Formula; Case; Functional; Remark; Result
N on Si's site near the interface of pseudomorphic Si0.75Ge0.25 on Si(001); distance from interface 1 into Si0.75Ge0.25 = 2.4 Å, 4 bonds to Si; DFT-HSE06; "one site in one model; this method missed its lab check; includes rebonding"; "ε_vert(+1→0) − E_VBM(Si0.75Ge0.25) 0.48 eV; Franck-Condon relaxation energy in charge state 0 after the vertical transition from +1 0.32 eV; ΔQ (+1/0) 5.4 amu^½ Å"
interstitial H near SiO2 on Si-strained Si0.75Ge0.25(110); 2.2 Å from interface 1 inside Si0.75Ge0.25, charge-dependent bonding: 2 Si at +1, 1 Si at -1; DFT-HSE06; "one site in one model; this method missed its lab check"; "ε_vert(0→-1) − E_VBM(Si0.75Ge0.25) 1.08 eV; Franck-Condon relaxation energy in charge state -1 after the vertical transition from 0 0.42 eV; ε_vert(-1→0) − E_VBM(Si0.75Ge0.25) 0.18 eV; Franck-Condon relaxation energy in charge state 0 after the vertical transition from -1 0.48 eV; ΔQ (0/-1) 3.5 amu^½ Å"